Zr<sub>5</sub>Sn<sub>3</sub>S in P6<sub>3</sub>/mcm, No. 193 was studied in r2SCAN meta-GGA, where its V/N equals 21.1 Å³/atom.
Ba<sub>2</sub>CuO<sub>2</sub>Cl in R-3m, No. 166 was studied in r2SCAN meta-GGA, where its E<sub>f</sub> equals -2.36 eV per atom.
Y<sub>12</sub>Pd<sub>5</sub>In (100) in Immm, No. 71 was studied in r2SCAN meta-GGA, where its electron work function equals 2.91 eV.
Within r2SCAN meta-GGA, Zr<sub>2</sub>B in P-6m2, No. 187 is found to have a modulus of elasticity in shear of 68 GPa and a modulus of elasticity in tension of 173 GPa.
CaAu<sub>10</sub>Zn<sub>2</sub> in Fmmm, No. 69 was studied in r2SCAN meta-GGA, where its ρ<sub>calc</sub> equals 14.90 g/cc, its energy above the lowest-energy combination of other phases equals 22 meV/atom, its cohesion energy equals 3.29 eV per atom and its Fermi-level density of states equals 0.27 per eV per atom.
Within r2SCAN meta-GGA, Ti<sub>2</sub>GeSi<sub>3</sub> (113) in Pmmn, No. 59 is found to have an electron work function of 4.47 eV.
Within rev-vdW-DF2, SiAs<sub>2</sub>Te<sub>4</sub> in R-3m, No. 166 is found to have a V/N of 26.9 Å³/atom.
Ag2GaAlTe4 in I-4 was studied in HSE06 hybrid DFT, where its calculated direct gap E<sub>g</sub>^dir equals 1.64 eV and its bandgap calculated with spin–orbit coupling (SOC) equals 1.43 eV.
eta-Ta<sub>2</sub>N<sub>3</sub> (201) was studied in GGA-PBEsol, where its surface energy γ equals 2.21 J/m².
The (21-30) surface of InAlO3 in P63/mmc was studied in r2SCAN+rVV10, where its surface energy γ equals 1.65 J/m².
Within G0W0@r2SCAN, tetragonal scheelite BiVO4 in I41/a is found to have a calculated direct–fundamental quasiparticle gap difference (G₀W₀, electron–hole interaction neglected) of 0.07 eV.
FeVTe<sub>2</sub> (10-11) in P-3m1, No. 164 (slab: large) was studied in RPBE (remark: relaxed again to a c axis 8% shorter than its try's), where its CO adsorption energy (RPBE) equals -0.917 eV.